Computed values

Task: estimate the r2SCAN+rVV10 result for the polar Pca2₁ phase of ZrO2 with 6.25 cat.% Sr and compensating vacancies on 3.12% of O sites, the Sr filling adjacent cation planes perpendicular to b in turn (Zr30Sr2O62 simulation cell under stress-free conditions, homogeneous 180° switching through the Pbcm structure with oxygen crossing the metal-atom planes).
Answer: mean travel of the anions relative to the cations 0.695 Å and effective charge of an anion over its travel -2.03 e

Task: estimate the r2SCAN+rVV10 result for vacancy-compensated Be-doped Pca2₁ ZrO2, Be on 6.25% of cation sites and vacancies on 3.12% of O sites (fully relaxed, one Zr30Be2O62 SQS, uniform shift-across (SA) switching path through Pbcm, O passing through the cation planes).
Answer: mean travel of the anions relative to the cations 0.777 Å and effective charge of an anion over its travel -1.92 e

Q: What does r2SCAN+rVV10 give for polar orthorhombic (Pca21) ZrO2 with Y on 6.25% of the cation sites, compensating vacancies on 1.56% of the O sites and uncompensated vacancies on 3.12% of the O sites (stress-free, one quasi-random Zr30Y2O61 cell, uniform polarization reversal with oxygen crossing the cation planes, through Pbcm)?
A: The mean travel of the anions relative to the cations is 0.745 Å and the effective charge of an anion over its travel is -2.00 e.

Task: estimate the r2SCAN+rVV10 result for vacancy-compensated Sc-doped Pca2₁ HfO2, Sc on 18.8% of cation sites and vacancies on 4.69% of O sites (at zero stress, one Hf26Sc6O61 SQS realization, spatially uniform switching, roles of polar and spacer layers exchanged) (remark: the polar phase is strongly distorted; a more distorted form of the stress-free polar phase is lower).
Answer: mean travel of the anions relative to the cations 0.408 Å and effective charge of an anion over its travel -1.99 e

Task: estimate the r2SCAN+rVV10 result for polar orthorhombic ZrO2 (space group Pca2_1) with 3.12% of the cations replaced by Al and 1.56% of the anions replaced by F (at zero stress, one Zr31AlO63F SQS realization, spatially uniform switching, roles of polar and spacer layers exchanged).
Answer: mean travel of the anions relative to the cations 0.532 Å and effective charge of an anion over its travel -1.95 e

Q: What does r2SCAN+rVV10 give for the noncentrosymmetric orthorhombic Pca2₁ polymorph of ZrO2 ((001) film, 0% biaxial strain, homogeneous switching via the tetragonal phase)?
A: The mean travel of the anions relative to the cations is 0.576 Å and the effective charge of an anion over its travel is -1.97 e.

Task: estimate the r2SCAN+rVV10 result for polar orthorhombic (Pca21) ZrO2 with Lu on 12.5% of the cation sites and Ta on 12.5% of the cation sites (stress-free, one quasi-random Zr24Lu4Ta4O64 cell, uniform polarization reversal with the polar and spacer layers swapping roles).
Answer: mean travel of the anions relative to the cations 0.573 Å and effective charge of an anion over its travel -1.96 e

Q: What does r2SCAN+rVV10 give for vacancy-compensated Ga-doped Pca2₁ Hf0.5Zr0.5O2, Ga on 6.25% of cation sites and vacancies on 1.56% of O sites ((001)-oriented film at -2% epitaxial strain, biaxial, one Hf15Zr15Ga2O63 special quasirandom structure, uniform switching through the Pbcm phase, oxygen ions passing through the cation planes)?
A: The mean travel of the anions relative to the cations is 0.730 Å and the effective charge of an anion over its travel is -1.97 e.

Task: estimate the r2SCAN+rVV10 result for the noncentrosymmetric orthorhombic Pca2₁ polymorph of HfO2 (biaxial strain -2% in the (011) film plane, domain-wall-free switching through Pbcm with oxygen anions penetrating the cation planes).
Answer: mean travel of the anions relative to the cations 0.664 Å and effective charge of an anion over its travel -2.02 e

Task: estimate the r2SCAN+rVV10 result for polar orthorhombic HfO2 (space group Pca2_1) with 6.25% of the cations replaced by La and 3.12% of the anions replaced by F (fully relaxed, one Hf30La2O62F2 SQS, uniform shift-across (SA) switching path through Pbcm, O passing through the cation planes).
Answer: mean travel of the anions relative to the cations 0.722 Å and effective charge of an anion over its travel -1.98 e

Task: estimate the r2SCAN+rVV10 result for vacancy-compensated Gd-doped Pca2₁ HfO2, Gd on 6.25% of cation sites and vacancies on 1.56% of O sites (at zero stress, one Hf30Gd2O63 SQS realization, spatially uniform switching, roles of polar and spacer layers exchanged).
Answer: mean travel of the anions relative to the cations 0.541 Å and effective charge of an anion over its travel -1.94 e

Q: What does r2SCAN+rVV10 give for vacancy-compensated Ca-doped Pca2₁ ZrO2, Ca on 3.12% of cation sites and vacancies on 1.56% of O sites (at zero stress, one Zr31CaO63 SQS realization, spatially uniform switching, roles of polar and spacer layers exchanged)?
A: The mean travel of the anions relative to the cations is 0.536 Å and the effective charge of an anion over its travel is -1.97 e.

Task: estimate the r2SCAN+rVV10 result for polar orthorhombic Hf0.5Zr0.5O2 whose cation sites are 6.25% Ga and 6.25% Sc, with 3.12% of the O sites vacant to compensate (unstressed, one Hf14Zr14Ga2Sc2O62 SQS, uniform polarization inversion, polar → tetragonal → reversed polar) (remark: a more distorted form of the stress-free polar phase is lower; includes an atom's hop to another site).
Answer: mean travel of the anions relative to the cations 0.481 Å and effective charge of an anion over its travel -1.97 e

Task: estimate the r2SCAN+rVV10 result for Be and Hf co-doped wurtzite AlN (16.7% and 16.7% of cation sites, respectively) (zero stress, single Al32Be8Hf8N48 SQS, homogeneous polarization switching via the nonpolar h-BN-like phase).
Answer: mean travel of the anions relative to the cations 1.078 Å and effective charge of an anion over its travel -2.94 e

Q: What does r2SCAN+rVV10 give for Y- and Mo-codoped o-ZrO2 (Pca2₁), Y at 12.5% and Mo at 6.25% of the cation sublattice (fully relaxed, one Zr26Y4Mo2O64 SQS, uniform shift-across (SA) switching path through Pbcm, O passing through the cation planes)?
A: The mean travel of the anions relative to the cations is 0.754 Å and the effective charge of an anion over its travel is -2.03 e.

Q: What does r2SCAN+rVV10 give for vacancy-compensated Ga-doped Pca2₁ Hf0.5Zr0.5O2, Ga on 18.8% of cation sites and vacancies on 4.69% of O sites (fully relaxed, one Hf13Zr13Ga6O61 SQS, uniform shift-across (SA) switching path through Pbcm, O passing through the cation planes)?
A: The mean travel of the anions relative to the cations is 0.911 Å and the effective charge of an anion over its travel is -2.01 e.